Task: estimate the PBEsol ΔSCF on r2SCAN+rVV10 geometries result for a C atom (bonded to 3 H and N; C-N 1.45 Å; one of 7 alike) of intact adsorbed Zr(NMe2)4 on bare monoclinic ZrO2(-111) (coverage 0.75 per nm²) (remark: not checked against measurements; at best metastable, as a reacted form is lower).
Answer: core-level C 1s binding-energy shift (relative to C bonded to 3 H and N in gaseous Zr(NMe2)4, a mean over 8 such atoms) -0.38 eV

Task: estimate the r2SCAN ΔSCF on r2SCAN+rVV10 geometries result for a C atom (in C8H20N3W; bonded to N and 3 C; one of 2 alike) of the adsorbed product of the step N-W(NtBu)2(NMe2)* + NH3 → N-W(NtBu)2(NH2)* + HNMe2 (earlier: W(NtBu)2(NMe2)2 binds at N-H and loses NMe2 as HNMe2) on NH₂/NH-terminated β-Si₃N₄(0001) with 6.0 NH₂ nm⁻² and 6.0 NH nm⁻² (adsorbed at a surface density of 0.67 × 10¹⁴ per cm²) (remark: not checked against measurements; the product may have lower forms).
Answer: core-level C 1s binding-energy shift (relative to C bonded to N and 3 C in gaseous W(NtBu)2(NMe2)2) -0.84 eV, initial-state part of the C 1s shift (relative to C bonded to N and 3 C in gaseous W(NtBu)2(NMe2)2) -0.14 eV and final-state (screening) part of the C 1s shift (relative to C bonded to N and 3 C in gaseous W(NtBu)2(NMe2)2) -0.70 eV

Q: What does RPBE ΔSCF on r2SCAN+rVV10 geometries give for a C atom (in C2H5; bonded to 2 H and C, and to 2 W of the surface) of the adsorbed product of the step ZnEt2 → ZnEt* + Et* on W(110) slab with a p(2×1) array of O adatoms in threefold-coordinated hollows (½ monolayer) (adsorbed at a surface density of 0.88 × 10¹⁴ per cm²) (remark: not checked against measurements; the product may have lower forms)?
A: The core-level C 1s binding-energy shift (relative to C bonded to 3 H and C in gaseous ZnEt2, after adding the adsorbate-free surface's work function) is -1.67 eV.

Task: estimate the r2SCAN ΔSCF on r2SCAN+rVV10 geometries result for a C atom (in a molecule with no bond to the surface; bonded to 3 H and N; one of 6 alike) of intact adsorbed SiH(NMe2)3 on hydroxylated (0001) surface of α-Al₂O₃ with a bridging OH density of 15.3 nm⁻² (adsorbed at a surface density of 0.73 × 10¹⁴ per cm²) (remark: not checked against measurements).
Answer: core-level C 1s binding-energy shift (relative to C bonded to 3 H and N in gaseous SiH(NMe2)3) -1.39 eV, initial-state part of the C 1s shift (relative to C bonded to 3 H and N in gaseous SiH(NMe2)3) -0.47 eV and final-state (screening) part of the C 1s shift (relative to C bonded to 3 H and N in gaseous SiH(NMe2)3) -0.92 eV

Q: What does HSE06 ΔSCF on r2SCAN+rVV10 geometries give for a C atom (in C6H18N3Ta; bonded to 3 H and N; one of 6 alike) of the adsorbed product of the step O-H* + O-Ta(NMe2)4* → (O)2Ta(NMe2)3* + HNMe2 (earlier: Ta(NMe2)5 binds at O-H and loses NMe2 as HNMe2) on Ta₂O₅ (amorphous, 4.7 surface OH per nm²) (adsorbed at a surface density of 0.79 × 10¹⁴ per cm²) (remark: not checked against measurements; one small patch, and a learned potential made the glass; the surface is metastable, as it has a lower form; the product may have lower forms)?
A: The core-level C 1s binding-energy shift (relative to C bonded to 3 H and N in gaseous Ta(NMe2)5) is -0.02 eV.

Task: estimate the r2SCAN ΔSCF on r2SCAN+rVV10 geometries result for a C atom (bonded to 3 H and N; one of 6 alike) of intact adsorbed ZrCp(NMe2)3 on bare Mo(110) slab (adsorbed at a surface density of 0.89 × 10¹⁴ per cm²) (remark: not checked against measurements).
Answer: core-level C 1s binding-energy shift (relative to C bonded to 3 H and N in gaseous ZrCp(NMe2)3, after adding the adsorbate-free surface's work function) -0.50 eV

Q: What does RPBE ΔSCF on r2SCAN+rVV10 geometries give for a C atom (in C10H28N5Ta; bonded to 3 H and N; one of 9 alike) of reacted Ta(NMe2)5 (split into C10H28N5Ta (on Ir and O) and 2 × H (on Ir)) on O-covered Ir(111) (0.25 ML, fcc sites, 2×2) (adsorbed at a surface density of 0.98 × 10¹⁴ per cm²) (remark: not checked against measurements; other products may be lower)?
A: The core-level C 1s binding-energy shift (relative to C bonded to 3 H and N in gaseous Ta(NMe2)5, after adding the adsorbate-free surface's work function) is 0.52 eV.

Q: What does PBEsol ΔSCF on r2SCAN+rVV10 geometries give for a C atom (bonded to 3 H and Al; C-Al 1.99 Å) of intact adsorbed AlMe3 on pristine (1̄11) facet of m-HfO₂ (adsorbed at a surface density of 0.76 × 10¹⁴ per cm²) (remark: not checked against measurements)?
A: The core-level C 1s binding-energy shift (relative to C bonded to 3 H and Al in gaseous AlMe3) is -1.21 eV.

Q: What does r2SCAN ΔSCF on r2SCAN+rVV10 geometries give for a C atom (bonded to 3 H and C; one of 4 alike) of intact adsorbed SiH2(NEt2)2 on amorphous InGaZnO4 with 6.9 OH per nm² (coverage 0.43 per nm²) (remark: not checked against measurements; one small patch, and a learned potential made the glass; the surface is metastable, as it has a lower form; at best metastable, as a reacted form is lower; a bond of the surface opens)?
A: The core-level C 1s binding-energy shift (relative to C bonded to 3 H and C in gaseous SiH2(NEt2)2) is -0.74 eV, the initial-state part of the C 1s shift (relative to C bonded to 3 H and C in gaseous SiH2(NEt2)2) is -0.07 eV and the final-state (screening) part of the C 1s shift (relative to C bonded to 3 H and C in gaseous SiH2(NEt2)2) is -0.67 eV.

Task: estimate the HSE06 ΔSCF on r2SCAN+rVV10 geometries result for a C atom (in C9H22O4V; bonded to H, O and 2 C; one of 3 alike) of the adsorbed product of the step O-H* + VO(OiPr)3 → O-V(OH)(OiPr)3* on (101)-oriented α-cristobalite SiO₂ with a single-silanol surface concentration of 4.9 × 10¹⁴ cm⁻² (adsorbed at a surface density of 0.61 × 10¹⁴ per cm²) (remark: not checked against measurements; the product may have lower forms).
Answer: core-level C 1s binding-energy shift (relative to C bonded to H, O and 2 C in gaseous VO(OiPr)3) 0.04 eV

Task: estimate the RPBE ΔSCF on r2SCAN+rVV10 geometries result for a C atom (in C2H6N; bonded to 3 H and N; one of 2 alike) of the adsorbed product of the step Ti(NMe2)4 → Ti(NMe2)3* + NMe2* on bare Cu(100) slab (adsorbed at a surface density of 0.99 × 10¹⁴ per cm²) (remark: not checked against measurements; the product may have lower forms).
Answer: core-level C 1s binding-energy shift (relative to C bonded to 3 H and N in gaseous Ti(NMe2)4, a mean over 8 such atoms, after adding the adsorbate-free surface's work function) -1.15 eV

Q: What does r2SCAN ΔSCF on HSE06 geometries give for a C atom (bonded to 1 C at 1.52 Å and 3 Si at 1.95 Å; 1.5 Å from the defect's centre; 1.3 Å into the 4H-SiC from the interface at the Si face (0001) of 4H-SiC) at a regular C-C bond with added NH (charge +1; spin moment 1 μB; 0.1 Å into the 4H-SiC from the interface at the Si face (0001) of 4H-SiC) in a stack of SiO₂ on 4H-SiC(0001) and (000-1) (model 4) (remark: atoms' shifts narrowly missed their lab check; one small model of the interface; the mean of any spin-split line; a bond of the stack has broken; the named bond stays whole, and another breaks)?
A: The core-level C 1s binding-energy shift (relative to the same atom without the defect) is 1.00 eV.

Task: estimate the r2SCAN ΔSCF on r2SCAN+rVV10 geometries result for a C atom (bonded to 3 H and C; 2.9 Å above the adsorbate-free surface's top heavy atom; one of 2 alike) of intact adsorbed SiH2(NEt2)2 on O-precovered Ru(0001) (0.25 ML, hcp sites, 2×2) (adsorbed at a surface density of 0.57 × 10¹⁴ per cm²) (remark: not checked against measurements; partly dissociated, with a bond stretched by over 18%; at best metastable, as a reacted form is lower; a bond of the surface opens).
Answer: core-level C 1s binding-energy shift (relative to C bonded to 3 H and C in gaseous SiH2(NEt2)2, after adding the adsorbate-free surface's work function) 0.04 eV, initial-state part of the C 1s shift (relative to C bonded to 3 H and C in gaseous SiH2(NEt2)2, after adding the adsorbate-free surface's work function) 1.66 eV and final-state (screening) part of the C 1s shift (relative to C bonded to 3 H and C in gaseous SiH2(NEt2)2, after adding the adsorbate-free surface's work function) -1.62 eV

Q: What does RPBE ΔSCF on r2SCAN+rVV10 geometries give for a C atom (in CO2; bonded to 2 O, and to N of the surface) of reacted CO2 (turned into CHNO2 (with NH from the slab, on Ti)) on fully NH-covered TiN(111), with NH on the N sites that continue the bulk lattice (adsorbed at a surface density of 1.08 × 10¹⁴ per cm²) (remark: not checked against measurements; an idealized termination; other products may be lower)?
A: The core-level C 1s binding-energy shift (relative to C bonded to 2 O in gaseous CO2, after adding the adsorbate-free surface's work function) is -7.09 eV.

Task: estimate the r2SCAN ΔSCF on r2SCAN+rVV10 geometries result for a C atom (in C6H14O3V; bonded to H, O and 2 C; one of 2 alike) of the adsorbed product of the step Si-H* + VO(OiPr)3 → Si-VO(OiPr)2* + iPrOH on Si(100)-(2×1) with the dangling bond of every dimer atom saturated by one H (adsorbed at a surface density of 0.85 × 10¹⁴ per cm²) (remark: not checked against measurements; the product may have lower forms).
Answer: core-level C 1s binding-energy shift (relative to C bonded to H, O and 2 C in gaseous VO(OiPr)3) -0.72 eV, initial-state part of the C 1s shift (relative to C bonded to H, O and 2 C in gaseous VO(OiPr)3) 0.57 eV and final-state (screening) part of the C 1s shift (relative to C bonded to H, O and 2 C in gaseous VO(OiPr)3) -1.29 eV

Task: estimate the PBEsol ΔSCF on r2SCAN+rVV10 geometries result for a C atom (bonded to 3 H and In, and to Ta of the surface; one of 2 alike) of intact adsorbed InMe3 on distorted, bare (100) slab of cubic TaN (adsorbed at a surface density of 0.65 × 10¹⁴ per cm²) (remark: not checked against measurements; the thin slab distorts; the surface is metastable, as it has a lower form; the slab is probably too thin, so it may be 0.4 eV off; at best metastable, as a reacted form is lower).
Answer: core-level C 1s binding-energy shift (relative to C bonded to 3 H and In in gaseous InMe3, after adding the adsorbate-free surface's work function) -1.38 eV

Task: estimate the r2SCAN ΔSCF on r2SCAN+rVV10 geometries result for a C atom (in CH3; bonded to 3 H, and to Ti of the surface) of the adsorbed product of the step InMe3 → InMe2* + Me* on pristine rutile TiO₂(110) (adsorbed at a surface density of 0.87 × 10¹⁴ per cm²) (remark: not checked against measurements; the product may have lower forms).
Answer: core-level C 1s binding-energy shift (relative to C bonded to 3 H and In in gaseous InMe3) -0.81 eV, initial-state part of the C 1s shift (relative to C bonded to 3 H and In in gaseous InMe3) 0.74 eV and final-state (screening) part of the C 1s shift (relative to C bonded to 3 H and In in gaseous InMe3) -1.55 eV

Q: What does r2SCAN ΔSCF on r2SCAN+rVV10 geometries give for a C atom (bonded to O and Mo, and to N of the surface) of intact adsorbed Mo(CO)6 on pristine GaN(101̄0) (adsorbed at a surface density of 1.01 × 10¹⁴ per cm²) (remark: not checked against measurements; less sure, as electrons probably drifted into a level that the hole pulls down)?
A: The core-level C 1s binding-energy shift (relative to C bonded to O and Mo in gaseous hexacarbonylmolybdenum) is -1.67 eV and the final-state (screening) part of the C 1s shift (relative to C bonded to O and Mo in gaseous hexacarbonylmolybdenum) is -2.01 eV.

Task: estimate the r2SCAN ΔSCF on r2SCAN+rVV10 geometries result for a C atom (in C3H9Si; bonded to 3 H and Si, and to Ti of the surface) of reacted SiMe3(OMe) (split into C3H9Si (on Si and Ti) and CH3O (on Ti)) on bare C54-TiSi2(001) (coverage 0.64 per nm²) (remark: not checked against measurements; the thin slab distorts; the surface is metastable, as it has a lower form; other products may be lower).
Answer: core-level C 1s binding-energy shift (relative to C bonded to 3 H and Si in gaseous SiMe3(OMe), after adding the adsorbate-free surface's work function) -1.56 eV, initial-state part of the C 1s shift (relative to C bonded to 3 H and Si in gaseous SiMe3(OMe), after adding the adsorbate-free surface's work function) 1.11 eV and final-state (screening) part of the C 1s shift (relative to C bonded to 3 H and Si in gaseous SiMe3(OMe), after adding the adsorbate-free surface's work function) -2.67 eV

Task: estimate the HSE06 ΔSCF on r2SCAN geometries result for a chlorine atom occupying a carbon lattice site adjacent to a gallium atom occupying a silicon lattice site in 4H-silicon carbide (4H polytype, charge +2, on the C site with 4 Si at 1.89 Å and the Si site with 4 C at 1.89 to 1.90 Å, atom: C with 3 Si at 1.85 to 1.87 Å and 1 Ga at 1.93 Å, 1.9 Å from the defect) (remark: such values missed their lab check).
Answer: core-level C 1s binding-energy shift (relative to the same site in the perfect crystal) 0.38 eV and core-level C 1s binding-energy shift (relative to the mean over C's sites in the perfect crystal) 0.40 eV